DFT results

Calculations on a 2D form of lanthanum diiodide (+1.6% in-plane biaxial strain) with DFT-PBEsol yield a work function Φ of 3.90 eV.
Calculations on a two-dimensional structure of LuNbS6 (-1.5% in-plane uniaxial strain perpendicular to the shortest lattice vector) with DFT-PBEsol yield a work function Φ of 5.88 eV.
Calculations on a sheet of HfNbS4 (+2% biaxial strain in its plane) with DFT-PBE yield a work function Φ of 5.42 eV.
Calculations on a 2D form of NbW<sub>3</sub>S<sub>8</sub> with DFT-r2SCAN yield a work function Φ of 5.89 eV.
Calculations on a sheet of TiSnSe4 (-1% biaxial strain in its plane) with DFT-PBEsol yield a work function Φ of 5.67 eV.
With PBE+D3(BJ), we obtain for a 2D form of CuAlAsI (+1.2% in-plane biaxial strain) (remark: doubtful) a work function Φ of 4.19 eV.
Calculations on a 2D form of SnZrSe<sub>4</sub> with DFT (LDA) yield a work function Φ of 5.97 eV.
With DFT (LDA), we obtain for a 2D form of tungsten(IV) selenide (+6% in-plane uniaxial strain perpendicular to the shortest lattice vector, other dimensions fixed) a work function Φ of 5.14 eV.
With WC, we obtain for a 2D form of VSnSe<sub>4</sub> a work function Φ of 5.64 eV.
With DFT-PBEsol, we obtain for a 2D form of niobium(IV) selenide (uniaxial strain of -1.2% in the sheet plane, transverse to the shortest primitive vector) a work function Φ of 5.56 eV.
Calculations on a 2D form of Cr<sub>3</sub>Se<sub>4</sub> with DFT-PBEsol yield a work function Φ of 5.12 eV.
With DFT-PBEsol, we obtain for a sheet of MoReSe3S (+2.4% uniaxial strain along a shortest lattice vector) a work function Φ of 4.23 eV.
Calculations on a sheet of NbS2 with DFT (LDA) yield a work function Φ of 6.32 eV.
Calculations on a sheet of TiVO4 with DFT-PBEsol yield a work function Φ of 6.25 eV.
With DFT-PBEsol, we obtain for a 2D form of ReSSe a work function Φ of 4.25 eV.
Calculations on a 2D form of WHfTe<sub>4</sub> with DFT-r2SCAN yield a work function Φ of 4.64 eV.
With DFT-PBE, we obtain for a 2D form of NbW<sub>2</sub>S<sub>5</sub>Se (uniaxial strain of -1.5% parallel to the shortest primitive vector) (remark: doubtful) a work function Φ of 5.74 eV.
Calculations on a sheet of NiO with DFT-PBEsol yield a work function Φ of 5.01 eV.
Calculations on a 2D form of FeBi<sub>2</sub>Se<sub>4</sub> (+6% in-plane biaxial strain) with MS2 yield a work function Φ of 5.37 eV.
Calculations on a sheet of MoSnSe4 with rSCAN yield a work function Φ of 5.56 eV.
With DFT-PBE, we obtain for a sheet of TaTe2 (+3% biaxial strain in its plane) a work function Φ of 4.95 eV.
Calculations on a 2D form of V<sub>3</sub>S<sub>2</sub>Se<sub>4</sub> with DFT (LDA) (remark: doubtful) yield a work function Φ of 5.22 eV.
Calculations on a 2D form of SnMoSe<sub>3</sub>Te with optB88-vdW (remark: doubtful) yield a work function Φ of 5.54 eV.
With DFT-PBEsol, we obtain for a 2D form of CoNiO<sub>4</sub> (+2% uniaxial strain along the shortest lattice vector, other dimensions fixed) a work function Φ of 7.60 eV.